Task: estimate the r2SCAN+U result for CaMn₂PuO₆ (Cm, monoclinic).
Answer: N_3d(E_F) of Ca in states/(eV·Ca atom) 0.013, N_3d(E_F) of Mn in states/(eV·Mn atom) 0.26, N_6d(E_F) of Pu in states/(eV·Pu atom) 0.041, N_5f(E_F) of Pu in states/(eV·Pu atom) 2.79 and N_2p(E_F) of O in states/(eV·O atom) 0.11

Q: What does r2SCAN+rVV10 shifted to the HSE06 gap give for Cs₃Tl₂InCl₆ (C2/m, monoclinic)?
A: The threshold energy for direct absorption of 1 per micrometer is 4.15 eV, the computed optical absorption onset relative to E_g is 0.42 eV, the threshold energy for direct absorption of 10 per micrometer is 4.72 eV, the optical absorption coefficient for vertical transitions at a wavelength of 589 nm is 0.00 per μm and the ideal solar conversion efficiency of a 0.5 micron thick PV cell without phonon-assisted absorption is 0.1 %.

Q: What does r2SCAN meta-GGA give for CaNiPtGe2 (I-4m2)?
A: The Im ε_inter at ħω = 3 eV is 11 and the Im ε_inter at ħω = 5 eV is 7.0.

Task: estimate the r2SCAN+rVV10 result for Ba₃(BO₃)Br₃ (P1̄, triclinic).
Answer: elastic tensor component C44 11.3 GPa, elastic tensor component C55 16.9 GPa, elastic tensor component C66 12.2 GPa, elastic tensor component C14 -4.4 GPa, elastic tensor component C15 6.2 GPa and elastic tensor component C16 -1.1 GPa

Q: What does r2SCAN+U shifted to the HSE06 gap give for NiTi₂O₅ (C2/c, monoclinic)?
A: The refractive index at 589 nm normal to the ab plane is 2.33, the refractive index n along [010] at λ = 589 nm is 2.35 and the a-axis refractive index at 589 nm is 2.43.

Q: What does r2SCAN+rVV10 give for PtC₁₀N₂H₁₀Cl₂ (P1̄, triclinic)?
A: The effective mass of electrons is 1.40 m0.

Task: estimate the r2SCAN meta-GGA result for ScTi2Pt3 (P2/m).
Answer: net spin moment 0.00 Bohr magnetons per atom

Task: estimate the r2SCAN meta-GGA result for Ca₄ZnIn₂ (R3̄m, rhombohedral).
Answer: N_3d(E_F) of Ca in states/(eV·Ca atom) 0.48, N_3d(E_F) of Zn in states/(eV·Zn atom) 0.014, N_5s(E_F) of In in states/(eV·In atom) 0.006 and N_5p(E_F) of In in states/(eV·In atom) 1.53

Q: What does r2SCAN meta-GGA give for GaCr₂Ti₂S₈ (Imm2, orthorhombic)?
A: The N_4s(E_F) of Ga in states/(eV·Ga atom) is 0.013, the N_4p(E_F) of Ga in states/(eV·Ga atom) is 0.004, the N_3d(E_F) of Cr in states/(eV·Cr atom) is 0.011, the N_3d(E_F) of Ti in states/(eV·Ti atom) is 0.31 and the N_3p(E_F) of S in states/(eV·S atom) is 0.015.

Task: estimate the r2SCAN meta-GGA result for Y₅MgAu₆ (Immm, orthorhombic).
Answer: average volume per atom 22.3 Å3/atom

Task: estimate the r2SCAN meta-GGA result for Co₃Ni₂ (R3̄m, rhombohedral).
Answer: mean Bader basin volume V_Bader of Co 10.5 Å^3 and mean Bader basin volume V_Bader of Ni 10.8 Å^3

Q: What does r2SCAN meta-GGA give for α-pentatantalum trisilicide?
A: The E_form is -0.67 eV per atom.
Measurements on Ta5Si3 (I4/mcm) find a formation enthalpy of -334.7 kJ/mol, or -0.43364 eV/atom (298 K).

Task: estimate the r2SCAN+U result for Ag(VO)2(PO4)2 (P21/c).
Answer: first-neighbor distance r(P–O) 1.51 Å, first-neighbor distance r(V–O) 1.59 Å and first-neighbor distance r(Ag–O) 2.26 Å

Q: What does r2SCAN+rVV10 give for manganese phosphorus trisulfide (MnPS₃) (P3̄1m, trigonal)?
A: The bulk modulus B_0 is 31 GPa.

Task: estimate the r2SCAN+rVV10 result for C3H6S4 (P21/c).
Answer: distance to the convex hull 104 meV atom⁻¹, cohesive energy per atom 3.85 eV per atom and density ρ 1.81 g/cc

Q: What does HSE06 hybrid DFT give for Pb₄Te₃I₂ (C2/m, monoclinic)?
A: The computed E_g^dir is 1.61 eV, the bandgap calculated with spin–orbit coupling (SOC) is 0.68 eV and the computed direct band gap with SOC is 0.84 eV.

Task: estimate the r2SCAN meta-GGA result for ScNiIrGa (I4̄m2, tetragonal).
Answer: reflectance at 450 nm 44 %, reflectance at 550 nm 48 %, reflectance at 633 nm 53 % and reflectance at 650 nm 55 %

Task: estimate the HSE06 hybrid DFT result for CsPtF₆ (R3̄m, rhombohedral).
Answer: computed energy band gap 1.43 eV

Q: What does r2SCAN+rVV10 give for K₃NdTb₂S₆ (C2/m, monoclinic)?
A: The first-neighbor distance r(Tb–S) is 2.77 Å, the first-neighbor distance r(Nd–S) is 2.84 Å and the first-neighbor distance r(K–S) is 3.14 Å.

Task: estimate the r2SCAN+U result for Mn₃Cr₂Sn(PO₄)₆ (P1, triclinic).
Answer: tin electric field gradient (V_zz) 3.66 ×10²¹ V/m² and quadrupole asymmetry parameter for tin 0.29

Task: estimate the r2SCAN meta-GGA result for MoPt₇ (I4/mmm, tetragonal).
Answer: E_form -0.16 eV per atom

Q: What does r2SCAN meta-GGA give for MnAuSe₄ (P2/m, monoclinic)?
A: The elastic tensor component C44 is 26.2 GPa, the elastic tensor component C55 is 23.7 GPa, the elastic tensor component C66 is 18.3 GPa, the elastic tensor component C15 is 2.7 GPa, the elastic tensor component C25 is -17.0 GPa and the elastic tensor component C35 is -4.3 GPa.

Q: What does r2SCAN meta-GGA give for MgTaFe₄ (F4̄3m, cubic)?
A: The computed energy band gap is 0.00 eV.

Task: estimate the r2SCAN meta-GGA result for Ag2RuO4 (C2/m).
Answer: fraction of incident sunlight absorbed by an opaque specimen 56 %, visible transmittance T_vis at a film thickness of 10 nm 41 %, spectral width of the hyperbolic regime 0.00 eV and average interband dielectric loss factor ε″ over the 800–2500 nm band 23

Task: estimate the r2SCAN+rVV10 result for RbBi₂Br₇ (P1̄, triclinic).
Answer: ratio of bulk to shear moduli (K/G) 2.64, longitudinal elastic wave velocity (v_l) 2.16 km/s, shear-wave speed c_s 1.08 km/s, v_m 1.21 km/s, Debye temperature T_D 111 K and lower limit of lattice thermal conductivity 0.22 W m-1 K-1

Task: estimate the r2SCAN meta-GGA result for Pd₂ZnAl₂ (P4/mbm, tetragonal).
Answer: palladium electric field gradient (V_zz) 3.22 ×10²¹ V/m², quadrupole asymmetry parameter for palladium 0.69, magnitude of the Pd quadrupole coupling constant 51.4 MHz, highest pure quadrupole resonance frequency of palladium 14.3 MHz, zinc electric field gradient (V_zz) 8.54 ×10²¹ V/m² and quadrupole asymmetry parameter for zinc 0.00

Q: What does r2SCAN meta-GGA give for Cs₃Hg₂PdF₉ (P3̄m1, trigonal)?
A: The E_form is -2.18 eV per atom.

Task: estimate the r2SCAN+U result for BaFeO4 (Pnma).
Answer: m_e* (DOS) 12 m0, N_c at 300 K 1.1e+21 cm^-3, gap to the next-higher conduction band in the same spin channel 0.00 eV, valence-band hole effective mass 5.5 m0, hole density-of-states effective mass 8.4 m0 and N_v at 300 K 6.1e+20 cm^-3

Q: What does r2SCAN meta-GGA give for HfTiC₂ (P4/mmm, tetragonal)?
A: The N(E_F) including spin-orbit coupling is 0.13 per eV per atom and the spin-orbit-corrected cohesive energy E_coh is 7.44 eV per atom.

Task: estimate the r2SCAN+rVV10 shifted to the HSE06 gap result for Cu₃(SeO₃)₂I₂ (C2/m, monoclinic).
Answer: computed optical absorption onset relative to E_g 0.31 eV, threshold energy for direct absorption of 10 per micrometer 2.53 eV, optical absorption coefficient for vertical transitions at a wavelength of 589 nm 0.00 per μm and ideal solar conversion efficiency of a 0.5 micron thick PV cell without phonon-assisted absorption 12.1 %

Q: What does HSE06 hybrid DFT give for Ba2HgTeO6 (C2/m)?
A: The computed E_g^dir is 2.48 eV, the bandgap calculated with spin–orbit coupling (SOC) is 2.04 eV and the computed direct band gap with SOC is 2.45 eV.

Q: What does r2SCAN meta-GGA give for fcc metallic lead?
A: The distance between nearest lead atoms is 3.53 Å.